| Formula | Symmetry | System | Functional | Remark | Result |
|---|---|---|---|---|---|
| monoclinic zirconia | - | C-La pair (C(O)–La(Zr)) | hybrid DFT (HSE06) | the host may rearrange around C_O–La_Zr(+5); C_O–La_Zr(+5) may not be converged; shallow levels aren't counted | highest stable charge state 5 e |
| IGZO | No. 10 | indium–oxygen divacancy (V(In)–V(O)), long-range-ordered alloy | hybrid DFT (HSE06) | the host may rearrange around v_In–v_O(+2); a lower state of v_In–v_O(+2) may be missing; shallow levels aren't counted | highest stable charge state 2 e |
| cubic scandium oxide | - | Mg-vacancy pair (Mg(Sc)–V(Sc)) | hybrid DFT (HSE06) | Mg_Sc–v_Sc(+2) can rearrange into a lower defect; the host may rearrange around Mg_Sc–v_Sc(+2); shallow levels aren't counted | highest stable charge state 2 e |
| diamond cubic Si | Fd-3m | vacancy of Si next to interstitial O | hybrid DFT (HSE06) | shallow levels aren't counted | highest stable charge state 1 e; lower limit of the stable charge-state range -1 e |
| β-silicon nitride | - | B-O pair (B(Si)–O(i)) | hybrid DFT (HSE06) | B_Si–O_i(+1) can rearrange into a lower defect; B_Si–O_i can rearrange into a lower defect; shallow levels aren't counted | highest stable charge state 1 e |
| wurtzite gallium nitride | - | S-vacancy pair (S(N)–V(Ga)) | hybrid DFT (HSE06) | S_N–v_Ga can rearrange into a lower defect; shallow levels aren't counted | highest stable charge state 1 e; lower limit of the stable charge-state range -2 e |
| β-gallium oxide | - | Zn-vacancy pair (Zn(Ga)–V(O)) | hybrid DFT (HSE06) | shallow levels aren't counted | highest stable charge state 1 e; lower limit of the stable charge-state range -1 e |
| Si2N2O | Cmc21 | F on O's site next to N on O's site | hybrid DFT (HSE06) | shallow levels aren't counted | highest stable charge state 1 e |
| carbon | No. 227 | Sn-vacancy complex (Sn(C)–V(C)) | hybrid DFT (HSE06) | shallow levels aren't counted | highest stable charge state 2 e; lower limit of the stable charge-state range -2 e |
| calcium fluoride | No. 225 | F-H pair (F(i)–H(i)) | hybrid DFT (HSE06) | shallow levels aren't counted | highest stable charge state 1 e; lower limit of the stable charge-state range -2 e |
| monoclinic HfO2 | P21/c | Ba on Hf's site next to Lu on Hf's site | hybrid DFT (HSE06) | the host may rearrange around Ba_Hf–Lu_Hf(0); shallow levels aren't counted | highest stable charge state 0 e |
| α-alumina | - | O-O pair (O(i)–O(i)) | hybrid DFT (HSE06) | shallow levels aren't counted | highest stable charge state 2 e |
| low quartz (silica) | - | S incorporated on the O sublattice (S(O)) | hybrid DFT (HSE06) | S_O(+2) may not be converged; the host may rearrange around S_O(+2); shallow levels aren't counted | highest stable charge state 2 e |
| w-aluminum nitride | - | Be incorporated on the Al sublattice (Be(Al)) | hybrid DFT (HSE06) | shallow levels aren't counted | highest stable charge state 0 e; lower limit of the stable charge-state range -1 e |
| c-boron nitride | - | boron–nitrogen divacancy (V(B)–V(N)) | hybrid DFT (HSE06) | shallow levels aren't counted | highest stable charge state 2 e; lower limit of the stable charge-state range -2 e |
| zinc-blende GaAs | F-43m | Ga on As's site next to In on Ga's site | hybrid DFT (HSE06) | shallow levels aren't counted | highest stable charge state 1 e; lower limit of the stable charge-state range -2 e |